Task: estimate the HSE06 result for VTe (Cmcm) (on the lattice of VSe).
Answer: maximum spin magnetic moment on a single atom 2.366 μ_B

Q: What does LDA give for Pt3HgIn2 (P4/mmm) (+4.5% biaxial strain in the (001) plane)?
A: The N(E) within ~0.2 eV of E_F is 0.429 states/eV per atom.

Q: What does r²SCAN give for tetragonal Co5Pd4 (I4/mmm, tetragonal)?
A: The density ρ is 10.33 g/cm^3, the mean nearest-neighbour distance is 2.481 Å, the length of lattice vector a is 7.816 Å, the lattice parameter c is 3.792 Å and the average nearest-neighbor distance at the 12-coordinate Pd site is 2.669 Å.

Task: estimate the r²SCAN+D3(BJ) result for triclinic PdO2F5 (P1, triclinic).
Answer: length of lattice vector a 3.977 Å, lattice parameter c 6.180 Å, density ρ 3.959 g/cm^3 and mean nearest-neighbour distance 1.730 Å

Q: What does HISS give for ZrTi3B2 (Cm)?
A: The theoretical energy band gap is 0.00 eV.

Q: What does DD-r²SCANH give for Bi2TeO6 (Cmce)?
A: The theoretical minimum direct band gap is 3.208 eV and the optical transition energy (median) is 8.730 eV.

Q: What does PET-OMat-S (machine-learned potential) give for cubic YPt4Ag (F-43m, cubic) (remark: without LO-TO splitting)?
A: The highest Γ-point phonon frequency is 239 cm-1.

Q: What does LDA give for β-Si3N4 (P63/m, hexagonal) (uniaxially strained by -0.8% along [0001])?
A: The directionally averaged hole effective mass (harmonic mean) is 0.989 m_0.

Q: What does PET-OMat-S+D3(BJ) (machine-learned potential) give for tetragonal Sc5YN6 (P4/mmm, tetragonal)?
A: The elastic tensor component C44 is 151.2 GPa, the Poisson's ratio (Voigt–Reuss–Hill average) is 0.188, the aggregate compressional wave velocity V_P is 9.192 km s⁻¹, the shear sound speed (polycrystalline) is 5.696 km s⁻¹ and the θ_D^el is 821.2 K.

Task: estimate the PBEsol result for CeNiMg3Al (Cmcm).
Answer: atomic volume 20.4 A^3/atom

Task: estimate the PBEsol result for PdZnIn4 (P4/mmm).
Answer: lowest q = 0 optical phonon frequency ν_opt (minus sign if imaginary) 72.81 cm-1

Q: What does PBEsol give for trigonal In6P3AsSb2 (P3m1, trigonal)?
A: The atomic volume is 28.8 A^3/atom.

Task: estimate the PBEsol result for orthorhombic BeCu2PbSe4 (Aem2, orthorhombic).
Answer: atomic volume 21.9 A^3/atom

Task: estimate the PBEsol result for hexagonal MnCN2 (P63/mmc, hexagonal) (remark: not the ground state; without LO-TO splitting).
Answer: highest Γ-point phonon frequency 2125 cm-1

Q: What does QSGW give for monoclinic ordered Hf0.5Zr0.5O2 (Pm, monoclinic)?
A: The theoretical energy band gap is 6.28 eV.

Q: What does PBEsol give for trigonal BaTaCoO6 (P312, trigonal)?
A: The formation enthalpy is -2.14 eV atom⁻¹.

Task: estimate the LAK result for orthorhombic MgAs2 (Cmce, orthorhombic) (in the unit cell of MgP2).
Answer: theoretical minimum direct band gap 0.699 eV

Q: What does AM05 give for Mo4Pd3Pt (Fmm2)?
A: The N(E) within ~0.2 eV of E_F is 0.841 states/eV per atom.

In the lab, PbGeS3 (monoclinic, P21/c) shows a band gap of 2.4 eV.
Q: What does HSE06 give for trigonal PbGeS3 (P-31m, trigonal)?
A: The theoretical energy band gap is 0.00 eV.

Q: What does GW (G0W0@r²SCAN) give for BaGaBO4 (Pnma)?
A: The theoretical minimum direct band gap is 5.753 eV.

Q: What does TASK give for trigonal Ge2Ga2S5 (P-3m1, trigonal)?
A: The theoretical energy band gap is 0.00 eV.

Task: estimate the LDA result for Ti5Co4Ag (P4/mmm) (remark: doubtful).
Answer: magnetic moment per atom 0.12 μ_B/atom

Task: estimate the r²SCAN result for orthorhombic Ti12HfIn3 (Imm2, orthorhombic) (6 GPa).
Answer: longest Hf–neighbour distance in the first coordination sphere 2.931 Å and ΔV/V_0 -4.711 %

Q: What does HSE06 give for Al4CO4 (Cmc21)?
A: The longest C–neighbour distance in the first coordination sphere is 1.954 Å.

Task: estimate the PBEsol result for monoclinic HfGe2Si3N8 (Cc, monoclinic).
Answer: electron band mass 0.42 m_0

Q: What does r²SCAN give for Ba3SiO (Pm-3m)?
A: The atomic volume is 30.8 A^3/atom.

Task: estimate the r²SCAN result for orthorhombic ordered Ta2.5Nb2.5Mn (Pmm2, orthorhombic) (ordered, space group Pmm2, 52% unlike pairs).
Answer: N(E) within ~0.4 eV of E_F 0.971 states/eV per atom and energy relative to the Pmmm ordering 5.830 meV atom⁻¹

Q: What does HSE12s give for monoclinic CrPd6Au2 (C2/m, monoclinic) (remark: not the ground state)?
A: The atomic volume is 15.7 A^3/atom.

Q: What does SOGGA11 give for tetragonal Sr2PdH4 (I4/mmm, tetragonal)?
A: The elastic tensor component C13 is 16.11 GPa, the elastic tensor component C33 is 60.69 GPa, the elastic tensor component C44 is 18.31 GPa, the Poisson's ratio (Voigt–Reuss–Hill average) is 0.219, the aggregate compressional wave velocity V_P is 3.717 km s⁻¹ and the shear sound speed (polycrystalline) is 2.229 km s⁻¹.

Task: estimate the r²SCAN result for tetragonal ScSb2 (P4/nmm, tetragonal).
Answer: elastic tensor component C33 125.0 GPa, elastic tensor component C44 1.46 GPa, frequency of the highest optical mode at Γ in the computed cell 204.9 cm-1, Poisson's ratio (Voigt–Reuss–Hill average) 0.392, aggregate compressional wave velocity V_P 3.782 km s⁻¹ and shear sound speed (polycrystalline) 1.595 km s⁻¹

Task: estimate the N12 result for SC16 GaAs (uniaxially strained by -1.5% along [111]).
Answer: E_strain 1.797 meV atom⁻¹ and longitudinal stress in uniaxial tension (+) or compression (−) -1.702 GPa

Task: estimate the MS-PBEl result for D019 WCo3.
Answer: magnetic moment per atom 0.31 μ_B/atom